1. Mg2Ir5BeB2 in P4/mbm: GGA-PBE volumetric mass density 13.90 g/cc, formation energy with respect to competing phases -62 meV per atom, cohesion energy 6.09 eV per atom, Fermi-level density of states 0.42 per eV per atom
2. monoclinic Gd2O3 in C2/m: r²SCAN (remark: the magnetic order is undecided) largest site-resolved magnetic moment 6.85 μB, spontaneous magnetization 0.00 T, energetic preference for ferromagnetism over the lowest-lying alternative ordering -4 meV per magnetic atom
3. tetragonal Ag2GeRaS4 in #121: r²SCAN volume 24 Å3/atom
4. Ta3Te2Se4 in C2/m: vdW-DF-cx volumetric mass density 9.08 g/cc, Fermi-level density of states 0.28 per eV per atom
5. monoclinic BeCaO4Si in #9: r²SCAN volumetric mass density 3.01 g/cc, cohesion energy 6.30 eV per atom
6. cubic Na2O4W: r²SCAN volumetric mass density 5.20 g/cc, formation energy with respect to competing phases -78 meV per atom, cohesion energy 5.41 eV per atom
7. rhombohedral I2P4S3 in #160: r2SCAN+D4 volumetric mass density 2.76 g/cc
8. CuNbO3 in C2/m, no spin: r²SCAN volumetric mass density 4.71 g/cc, cohesion energy 5.90 eV per atom
9. YNi3B in Imma: r²SCAN E_f -0.5 eV per atom
10. tetragonal CoEuGa5 in #123: r²SCAN rigidity modulus 61.3 GPa, E 148 GPa
11. cubic NbO6OsRb2 in #225: r²SCAN E_f -2.0 eV per atom
12. monoclinic I4Na2Pb in #12: r2SCAN+rVV10 volumetric mass density 4.78 g/cc, formation energy with respect to competing phases 36 meV per atom, cohesion energy 2.72 eV per atom